{"compound": "an isolated pair of neutral Co and Sr atoms", "system": "lowest electronic state found, head-on collision, by centre-of-mass energy", "method": "scalar-relativistic MP2", "remark": "not checked against measurements; far from CCSD(T), as second order isn't enough", "distance of closest approach (at 10 eV) [Å]": 1.385, "distance of closest approach (at 30 eV) [Å]": 1.224}
{"compound": "C54 titanium disilicide", "space_group": "Fddd", "system": "As_Si-V_Si pair, in the lowest form on its migration path", "method": "RPBE", "remark": "a rival form or path lies close; not checked against measurements", "lowest principal value of the elastic dipole (positive if it expands the crystal) [eV]": -0.7, "middle principal value of the elastic dipole (positive if it expands the crystal) [eV]": 0.9, "highest principal value of the elastic dipole (positive if it expands the crystal) [eV]": 2.9}
{"compound": "supported Ag_2 cluster on a single layer of WSe₂", "system": "unreacted with the surface", "method": "r²SCAN+rVV10", "remark": "this method missed its lab check", "energy of the heaped or upright form less the flat-lying form [eV]": 0.04}
{"compound": "P21/c monoclinic phase of ZrO₂ with Er dopants at 6.25% of cation sites and charge-neutralizing O vacancies at 1.56% of sites", "system": "clamped to the polar phase's (111) plane at +2% biaxial strain, in its own lowest orientation, one quasi-random Zr30Er2O63 cell", "method": "r²SCAN+rVV10", "remark": "not checked against measurements", "shortest edge of the pseudocubic cell [Å]": 5.003, "middle edge of the pseudocubic cell [Å]": 5.151, "longest edge of the pseudocubic cell [Å]": 5.345}
{"compound": "gas-phase reaction Al(NEt2)3 + H2O → Al(NEt2)2(OH) + HNEt2", "method": "ωB97M(2)//PBE0-D3(BJ)", "remark": "not checked against measurements", "reaction enthalpy at 298 K [kJ/mol]": -53.4}
{"compound": "bare W(110)", "system": "surface W atom (bonded to 10 W, and to S of the adsorbate; level with the adsorbate-free surface's top heavy atom; one of 2 alike) beside reacted SF6 (split into FS (on W) and 5 × F (on W)), coverage 0.88 per nm²", "method": "RPBE ΔSCF on r²SCAN+rVV10 geometries", "remark": "its lab check passed, but had no case like this; other products may be lower", "core-level W 4f7/2 binding energy (from the Fermi level, calibrated to one measured line) [eV]": 31.20, "core-level W 4f7/2 binding-energy shift (relative to the substrate's own line) [eV]": -0.19}
{"compound": "a 6-atom Mo cluster on monolayer 1T-SnS2", "system": "unreacted with the surface", "method": "HSE06+D3(BJ)//r²SCAN+rVV10", "remark": "the same calculation in r2SCAN+rVV10 missed its lab check; rests on an intact structure that is metastable against reacting with the surface; the program warned about an electronic state; the flat form isn't level", "energy of the heaped or upright form less the flat-lying form [eV]": -1.77}
{"compound": "clean Co(0001)", "system": "surface Co atom (bonded to 9 Co, and to C and Mo of the adsorbate; level with the adsorbate-free surface's top heavy atom) beside intact adsorbed Mo(CO)6, coverage 1.19 per nm²", "method": "r²SCAN ΔSCF on r²SCAN+rVV10 geometries", "remark": "its lab check passed, but had no case like this; its calibration, in a metal, may not carry over; at best metastable, as a reacted form is lower; about the mean of a spin-split line", "core-level Co 2p3/2 binding energy (from the Fermi level, calibrated to one measured line) [eV]": 778.41}
{"compound": "monoclinic gallium sesquioxide", "system": "vacant O lattice site, threefold (two tetrahedral Ga neighbors) O site, neutral, 1e20 defects/cm³, 300 K, relaxation-time approximation", "method": "PBEsol (partly with r²SCAN force constants) + T-matrix and Boltzmann transport", "remark": "the same calculation in r2SCAN missed its lab check; a lower structure may have been missed; this charge state may not be the stable one", "phonon frequency (below which 50% of the heat is carried) [THz]": 2.1, "phonon mean free path (below which 50% of the heat is carried) [nm]": 75}
{"compound": "substitutional Cl at the Al site 4.3 Å below the Al/Rh-terminated RhAl(110) surface", "method": "r²SCAN+rVV10 on rescaled rev-vdW-DF2 geometries", "remark": "the same calculation in rev-vdW-DF2 missed its lab check on pure metals", "substitution energy (Cl taken from gaseous HCl minus ½ H2, Al returned to solid Al) [eV]": 6.64}
{"compound": "a Si dangling bond (backed by three O) near the interface of SiO2 on Si(001) (model 2)", "system": "2.6 Å into the amorphous SiO2 from interface 1, total charge 0, reaction: Si-H + H′2 → Si-H′ + HH′", "method": "r²SCAN+rVV10 + transition-state theory with a kT/h prefactor", "remark": "one path at one site in one model; the same calculation in HSE06 missed its lab check", "log10 of the zero-point-corrected forward rate per second (at 125 °C)": -22.5, "log10 of the zero-point-corrected forward rate per second (at 400 °C)": -7.8, "log10 of the zero-point-corrected reverse rate per second (at 125 °C)": -21.9, "log10 of the zero-point-corrected reverse rate per second (at 400 °C)": -7.5}
{"compound": "single Cr atom on freestanding pristine monolayer InSe", "method": "r²SCAN+rVV10", "remark": "this method missed its lab check", "binding energy (at its deepest site, against the free atom, positive if bound) [eV]": 1.57, "energy relative to bulk Cr (at its deepest site) [eV]": 2.18}